Simulation summary

According to optPBE-vdW, Nb2NiAl8 (space group P4/mmm) has an E_form of -0.33 eV/atom.
According to PET-MAD-S 1.6 (machine-learned potential), K2Li4AsSb (space group Pmm2) has an E_form of -0.70 eV/atom.
At the WC level, AuCuInGaTe4 (space group I-4) (remark: doubtful: it includes the strain energy of another functional's geometry) shows an E_form of -0.22 eV/atom.
According to hybrid DFT (HSE06), TiV2S4Se2 (space group P-3m1) (remark: doubtful: it includes the strain energy of another functional's geometry) has an E_form of -1.11 eV/atom.
According to r2SCAN+D3(BJ), Sb2SO6 (space group C2/c) has an E_form of -1.42 eV/atom.
At the optB88-vdW level, Ti5W (space group P-1) (remark: doubtful: it includes the strain energy of another functional's geometry) shows an E_form of 0.01 eV/atom.
At the GAM level, BaMgGe (space group Pnma) (remark: doubtful: it relaxed to a cell whose proportions differ from the given one's by over 8%) shows an E_form of -0.12 eV/atom.
According to hybrid DFT (HSE06), MnCo2Al3 (space group Cmmm) (remark: not the ground state) has an E_form of -0.31 eV/atom.
According to r2SCAN+D3(BJ), ScAlTa2O8 (space group Imm2) has an E_form of -3.31 eV/atom.
According to rSCAN, RbTlGeCl5Br (space group Imm2) (remark: doubtful: it includes the strain energy of another functional's geometry) has an E_form of -1.32 eV/atom.
At the r2SCAN+D3(BJ) level, ZrPt2S3Se3 (space group P3m1) shows an E_form of -0.88 eV/atom.
According to DFT (r2SCAN), Sr2MnO3 (space group Immm) has an E_form of -2.67 eV/atom.
At the HSE06+D3(BJ) level, ZrSHCl (space group R3m) shows an E_form of -1.58 eV/atom.
At the PET-OMat-S (machine-learned potential) level, V4PtZn (space group P4/mmm) shows an E_form of -0.16 eV/atom.
At the DFT-PBEsol level, Cd3BeSeTe3 (space group Pmm2) shows an E_form of -0.40 eV/atom.
At the SevenNet-0 (machine-learned potential) level, CaZnCuGe2 (space group I-4m2) shows an E_form of -0.38 eV/atom.